Calculated properties

At the DD-r2SCANH with spin-orbit coupling level, Cd2GaLiTe4 (I-4, tetragonal) shows a calculated energy gap of 1.94 eV.
At the HSE06 level, ordered Hf0.5Zr0.5Se0.5S2.5 (Pm, monoclinic) shows a calculated energy gap of 1.64 eV.
According to HSE06, AgCdInSe3 (C2221, orthorhombic) has a calculated energy gap of 1.07 eV.
At the HSE06 level, Na2O2Zn (P21/c, monoclinic) shows a calculated energy gap of 3.12 eV.
According to HSE06, TbPO4 (P21/c) (remark: 4f levels left out) has a calculated energy gap of 7.77 eV.
At the HSE06 level, HfLaO6Sb (P312, trigonal) shows a calculated energy gap of 5.18 eV.
According to r2SCAN, Al2Mo (I4/mmm, tetragonal) has a calculated energy gap of 0.00 eV. Measurements on Al2Mo (phase not stated) find a band gap of 0 eV (metallic, no gap).
At the DD-r2SCANH with spin-orbit coupling level, monoclinic arsenic selenide (P21/c, monoclinic) shows a calculated energy gap of 2.17 eV. Experimentally, As2Se3 (P21/c) has an optical gap of 2.0 eV (monoclinic, single crystal, 10 K, direct-transition fit to absorption edge).